Calculated properties

DFT (PBEsol) predicts that the (010) marcasite-type ruthenium diantimonide surface (Pnnm) (16.7 Å film) has a nearest-neighbor distance averaged over all atoms of 2.591 Å, a film thickness t from the outermost nuclear positions of 15.32 Å and a shortest nearest-neighbor distance of 2.496 Å.